Calculated properties

Within ωB97M-V/C-PCM//B3LYP-D4, the aqueous cleavage of the Si-Si bond of Si(SiH3)2(OH)-SiH3 (a cluster model of silicon) by water (6 further explicit waters, in pure water, associative path) (remark: this method missed its lab check) is found to have a ΔG of the reactant complex vs. separated reactants (25 °C) of 12.2 kJ/mol, a ΔG(separated reactants → TS1) for Si-O formation with 2 H transfers at 25 °C of 97.7 kJ/mol, a free energy of intermediate 1 (adduct) at 25 °C with respect to the separated reactants of 97.0 kJ/mol, a free energy of the second transition state (Si–Si bond breaking with hydrogen transfer) with respect to the isolated reactants at 25 °C of 102.9 kJ/mol, a G(INT2) − G(separated reactants) at 25 °C (bond broken, new group on the center) of 90.8 kJ/mol and a G(product complex) − G(separated reactants) at 25 °C of -76.8 kJ/mol.
the aqueous cleavage of the Si-H bond of SiH(SiH3)2-H (a cluster model of silicon) by water (helped by H3PO4) (3 further explicit waters, etchant at 1 mol/L, direct path with no adduct) was studied in r2SCAN-D4/SMD//B3LYP-D4 (remark: this method missed its lab check), where its ΔG of the reactant complex vs. separated reactants (25 °C) equals 26.9 kJ/mol, its Gibbs free energy of activation for Si–O bond formation, Si–H bond cleavage and 4 H transfers at 25 °C relative to the separated reactants equals 115.2 kJ/mol and its G(product complex) − G(separated reactants) at 25 °C equals -15.4 kJ/mol.
F⁻-assisted hydrolysis of the Si–Ge bond in Si(GeH3)(OH)2-GeH3 (SiGe cluster model) in aqueous solution (1 M etchant, +3 explicit H2O, direct reaction, no adduct formed) was studied in LC-ωPBE-D3(BJ)/SMD//B3LYP-D4 (remark: this method missed its lab check), where its ΔG of the reactant complex vs. separated reactants (25 °C) equals 18.5 kJ/mol, its ΔG‡(TS1) from separated reactants for Si–O formation, Si–Ge cleavage and H transfer at 25 °C equals 78.7 kJ/mol, its G_rel of the intermediate after bond scission and attachment of a new group to the center (25 °C, reference: separated reactants) equals 48.5 kJ/mol, its ΔG of TS2 vs. separated reactants (H transfer, 25 °C) equals 45.6 kJ/mol and its G(product complex) − G(separated reactants) at 25 °C equals -77.9 kJ/mol.
Si–Si bond cleavage in the SiGe cluster model Si(GeH3)(SiH3)(OH)-SiH3 by OH⁻ in aqueous solution (microsolvated by 3 extra waters, 1 mol/L etchant, associative route) was studied in PBE0-D3(BJ)/SMD//B3LYP-D4 (remark: this method missed its lab check), where its ΔG of the reactant complex vs. separated reactants (25 °C) equals -16.1 kJ/mol, its activation free energy from the separated reactants to the first transition state (Si–O bond formation) at 25 °C equals 45.7 kJ/mol, its free energy of intermediate 1 (adduct) at 25 °C with respect to the separated reactants equals 7.9 kJ/mol, its free energy of the second transition state (Si–Si bond breaking) with respect to the isolated reactants at 25 °C equals 37.5 kJ/mol, its G(INT2) − G(separated reactants) at 25 °C (bond broken, new group on the center) equals 11.2 kJ/mol and its free energy of the H-transfer transition state TS3 relative to the isolated reactants at 25 °C equals 8.1 kJ/mol.
Within LC-ωPBE-D3(BJ)/SMD//B3LYP-D4, the aqueous oxidation of the Si-H bond of Si(SiH3)(NH2)(OH)-H (a cluster model of silicon with nitrogen) by H2O2 (3 more waters included explicitly, 1 mol dm⁻³ etchant, oxidation proceeds stepwise) (remark: this method missed its lab check) is found to have a ΔG of the reactant complex vs. separated reactants (25 °C) of 32.2 kJ/mol, a G(TS1) − G(separated reactants) for Si–O bond formation with H transfer at 25 °C of 57.1 kJ/mol, a free energy of intermediate 1 (adduct) at 25 °C with respect to the separated reactants of 56.1 kJ/mol, a free energy at 25 °C of the second activated complex (3 hydrogen transfers) relative to the sum of the individual reactant free energies of 57.0 kJ/mol, a ΔG(IM2) relative to isolated reactants (adduct, T = 25 °C) of -9.9 kJ/mol and a Gibbs energy of the third transition state relative to the separated reactants (H-O forms, Si-H breaks, O-O breaks and 2 H transfers, 25 °C) of 97.5 kJ/mol.
Within PBE0-D3(BJ)/SMD//B3LYP-D4, H2SO4-mediated Si–N bond cleavage in the SiF3-N(SiH3)2 cluster model of SiN_x in water (microsolvated by 3 additional H2O, c(preassociated etchant) = 1 mol/L, associative path) (remark: this method missed its lab check) is found to have a ΔG of the reactant complex vs. separated reactants (25 °C) of 36.1 kJ/mol, a free energy of intermediate 1 (adduct) at 25 °C with respect to the separated reactants of 39.4 kJ/mol, a ΔG of TS2 vs. separated reactants (H transfer, 25 °C) of 48.4 kJ/mol, a ΔG(IM2) relative to isolated reactants (adduct, T = 25 °C) of 39.3 kJ/mol, a Gibbs energy ΔG at 25 °C of the third intermediate (an adduct) referenced to infinitely separated reactants of 26.3 kJ/mol and a Gibbs energy of the fourth transition state relative to the separated reactants (Si-O forms and H transfer, 25 °C) of 51.7 kJ/mol.
Within LC-ωPBE-D3(BJ)/SMD//B3LYP-D4, the wet-etch step in which water, with the help of H3PO4(aq), cleaves the Si-O bond of SiF3-OB(OH)2 (model cluster for borosilicate glass) (microsolvated by 3 extra waters, 1 mol/L etchant, associative route) (remark: this method missed its lab check) is found to have a ΔG of the reactant complex vs. separated reactants (25 °C) of 24.1 kJ/mol, an activation free energy from the separated reactants to the first transition state (Si–O bond formation) at 25 °C of 33.0 kJ/mol, a free energy of intermediate 1 (adduct) at 25 °C with respect to the separated reactants of 16.1 kJ/mol, a ΔG(IM2) relative to isolated reactants (adduct, T = 25 °C) of 6.5 kJ/mol, a Gibbs energy ΔG at 25 °C of the third intermediate (an adduct) referenced to infinitely separated reactants of 39.3 kJ/mol and a free energy of the Si–O bond-breaking transition state TS4 relative to the isolated reactants at 25 °C of 43.6 kJ/mol.
the Si-Si cleavage step in aqueous OH⁻ etching of the silicon beneath the native oxide (modeled with the Si(OSiH3)(SiH3)2-SiH3 cluster) (microsolvated by 3 extra waters, 1 mol/L etchant, associative route) was studied in ωB97M-V/SMD//B3LYP-D4 (remark: this method missed its lab check), where its ΔG of the reactant complex vs. separated reactants (25 °C) equals 34.9 kJ/mol, its free energy of intermediate 1 (adduct) at 25 °C with respect to the separated reactants equals 12.3 kJ/mol, its free energy of the second transition state (Si–Si bond breaking) with respect to the isolated reactants at 25 °C equals 32.9 kJ/mol, its G(INT2) − G(separated reactants) at 25 °C (bond broken, new group on the center) equals 6.7 kJ/mol and its G(product complex) − G(separated reactants) at 25 °C equals -106.8 kJ/mol.
the Si-C bond-breaking step in the aqueous etch of SiF3-CH3 (cluster model of an organosilicate low-k dielectric) by water aided by ethylenediamine (microsolvated by 3 extra waters, 1 mol/L etchant, associative route) was studied in ωB97M-V/SMD//B3LYP-D4 (remark: this method missed its lab check), where its ΔG of the reactant complex vs. separated reactants (25 °C) equals 31.2 kJ/mol, its free energy of intermediate 1 (adduct) at 25 °C with respect to the separated reactants equals -24.2 kJ/mol, its Gibbs free energy of TS2 (Si–O bond formation with H transfer) relative to the separated reactants at 25 °C equals 20.7 kJ/mol, its ΔG(IM2) relative to isolated reactants (adduct, T = 25 °C) equals 16.2 kJ/mol, its Gibbs energy of the third transition state relative to the separated reactants (Si-C breaks and H transfer, 25 °C) equals 112.7 kJ/mol and its G(product complex) − G(separated reactants) at 25 °C equals -120.5 kJ/mol.
the aqueous Ge(SiH3)3-SiH3 + HF reaction (Ge–Si cleavage, SiGe cluster model) (1 M etchant, +3 explicit H2O, direct reaction, no adduct formed) was studied in ωB97M-V/C-PCM//B3LYP-D4 (remark: this method missed its lab check), where its ΔG of the reactant complex vs. separated reactants (25 °C) equals 37.0 kJ/mol, its free energy of activation for Ge–F bond formation with Ge–Si bond cleavage and 4 hydrogen transfers at 25 °C, measured from the isolated reactants equals 216.8 kJ/mol and its G(product complex) − G(separated reactants) at 25 °C equals 40.4 kJ/mol.
the bond-breaking attack of HF with H3O⁺ on the Si–Si bond of the Si model cluster Si(OH)3-SiH3 in water (microsolvated by 3 additional H2O, c(preassociated etchant) = 1 mol/L, associative path) was studied in PBE0-D3(BJ)/SMD//B3LYP-D4 (remark: this method missed its lab check), where its ΔG of the reactant complex vs. separated reactants (25 °C) equals 20.6 kJ/mol, its G(TS1) − G(separated reactants) for Si–F bond formation with H transfer at 25 °C equals 62.8 kJ/mol, its G_rel of the intermediate (adduct, 25 °C, separated reactants as reference) equals 55.8 kJ/mol, its G(TS2) − G(separated reactants) for Si–Si breaking with 2 H transfers at 25 °C equals 100.4 kJ/mol and its G(product complex) − G(separated reactants) at 25 °C equals -90.6 kJ/mol.
Within LC-ωPBE-D3(BJ)/SMD//B3LYP-D4, Si–O bond cleavage by aqueous H2F3⁻ in the low-k organosilicate cluster model Si(CH3)(OH)2-OSiH3 (microsolvated by 3 extra waters, 1 mol/L etchant, associative route) (remark: this method missed its lab check) is found to have a ΔG of the reactant complex vs. separated reactants (25 °C) of 14.2 kJ/mol, a G(TS1) − G(separated reactants) for Si–F bond formation with H transfer at 25 °C of 61.2 kJ/mol, a free energy of intermediate 1 (adduct) at 25 °C with respect to the separated reactants of 37.3 kJ/mol, a ΔG of TS2 vs. separated reactants (H transfer, 25 °C) of 53.7 kJ/mol, a ΔG(IM2) relative to isolated reactants (adduct, T = 25 °C) of 53.6 kJ/mol and a ΔG(separated reactants → TS3, 25 °C) for Si–O cleavage coupled with 2 H transfers of 56.5 kJ/mol.
the aqueous Si(SiH3)2(OH)-H + HF2⁻ reaction (Si-H cleavage, Si cluster model) (microsolvated by 3 extra waters, 1 mol/L etchant, associative route) was studied in DLPNO-CCSD(T)/CBS//B3LYP-D4 plus ωB97M-V/SMD solvation (remark: this method missed its lab check), where its ΔG of the reactant complex vs. separated reactants (25 °C) equals 18.3 kJ/mol, its activation free energy from the separated reactants to the first transition state (Si–F bond formation) at 25 °C equals 58.5 kJ/mol, its G_rel of the intermediate (adduct, 25 °C, separated reactants as reference) equals 41.6 kJ/mol, its ΔG(TS2, Si–H cleavage + H transfer) vs. separated reactants at 25 °C equals 55.0 kJ/mol and its G(product complex) − G(separated reactants) at 25 °C equals -59.6 kJ/mol.
the aqueous cleavage of the Si-H bond of Si(AsH2)(SiH3)(OH)-H (a cluster model of silicon with arsenic) by OH⁻ (microsolvated by 3 extra waters, 1 mol/L etchant, associative route) was studied in ωB97M-V/SMD//B3LYP-D4 (remark: this method missed its lab check), where its ΔG of the reactant complex vs. separated reactants (25 °C) equals -12.6 kJ/mol, its activation free energy from the separated reactants to the first transition state (Si–O bond formation) at 25 °C equals 37.4 kJ/mol, its free energy of intermediate 1 (adduct) at 25 °C with respect to the separated reactants equals -4.8 kJ/mol, its ΔG‡(TS2) with respect to the separated reactants for Si–H bond scission at 25 °C equals 44.6 kJ/mol, its G(INT2) − G(separated reactants) at 25 °C (bond broken, new group on the center) equals 20.8 kJ/mol and its G(product complex) − G(separated reactants) at 25 °C equals -88.5 kJ/mol.
oxidative attack of aqueous HO2⁻ on the Si–H bond of SiH2F-H (3 more waters included explicitly, 1 mol dm⁻³ etchant, oxidation proceeds stepwise) was studied in r2SCAN-D4/SMD//B3LYP-D4 (remark: this method missed its lab check), where its ΔG of the reactant complex vs. separated reactants (25 °C) equals 27.0 kJ/mol, its G_rel of the intermediate (adduct, 25 °C, separated reactants as reference) equals -35.3 kJ/mol, its free energy of the second transition state (H–O bond forming, Si–H and O–O bonds breaking, hydrogen transfer) with respect to the isolated reactants at 25 °C equals -15.0 kJ/mol and its G(product complex) − G(separated reactants) at 25 °C equals -461.1 kJ/mol.
Within r2SCAN-D4/SMD//B3LYP-D4, Si–Si bond cleavage in the SiGe cluster model SiH(GeH3)(SiH3)-SiH3 by F⁻ in aqueous solution (microsolvated by 3 extra waters, 1 mol/L etchant, associative route) (remark: this method missed its lab check) is found to have a ΔG of the reactant complex vs. separated reactants (25 °C) of 36.5 kJ/mol, an activation free energy from the separated reactants to the first transition state (Si–F bond formation) at 25 °C of 55.7 kJ/mol, a free energy of intermediate 1 (adduct) at 25 °C with respect to the separated reactants of 48.8 kJ/mol, a G(INT2) − G(separated reactants) at 25 °C (bond broken, new group on the center) of 109.6 kJ/mol, a free energy of the third transition state (Si–O bond forming, hydrogen transfer) with respect to the isolated reactants at 25 °C of 111.9 kJ/mol and a G(product complex) − G(separated reactants) at 25 °C of -13.3 kJ/mol.